[HSE] In6WO12 (R-3), -3.6% [0001] uniaxial strain: theoretical bandgap energy = 3.84 eV
[GGA-PBEsol] Y2AgAuS4 (Pm): formation energy = -1.32 eV atom⁻¹
[SevenNet-0 (machine-learned potential)] TiWIrAl3 (Amm2): lowest zone-center optical phonon frequency (negative if imaginary) = 66.21 cm-1
[OFR2] IrCuMg4 (P4/mmm), using the IrCuIn4 cell parameters: theoretical bandgap energy = 0.00 eV
[WC] HgSn3Te3Se (Amm2) (remark: doubtful: it includes the strain energy of another functional's geometry): formation energy = -0.24 eV atom⁻¹
[r²SCAN] K2LaBiSe4 (P2/m): volume per atom = 31.5 Å3/atom
[r²SCAN] InSnSb2 (Cmmm) (remark: without LO-TO splitting): highest optical phonon frequency at Γ = 133 cm-1
[SG4] Hg4Se3S (Amm2), external pressure of 4 GPa: volume per atom = 27.5 Å3/atom
[GGA-PBEsol] pyrite-type SiO2 (Pa-3), external pressure of 3 GPa: lowest zone-center optical phonon frequency (negative if imaginary) = 323.0 cm-1, average high-frequency dielectric constant = 4.040, mean long-wavelength refractive index = 2.010, birefringence (n_e − n_o) = 0.000; vs experimental value: SiO2 (phase not stated) at ambient pressure: electronic permittivity 2.37; SiO2 (quartz, P3121) at ambient pressure: refractive index 1.543 (single crystal, at 755 nm); SiO2 (α-quartz, P3121) at ambient pressure: size of the birefringence 0.0092 (single crystal, at 550 nm)
[GGA-PBEsol] TaTiRu4Rh2 (P4/mmm): electrical resistivity at 300 K = 15.5 uOhm cm
[GGA-PBEsol] Na2ScInCl6 (R3): volume per atom = 26.6 Å3/atom
[DFT-LDA] TiCu3 (P4/mmm): formation energy = -0.04 eV atom⁻¹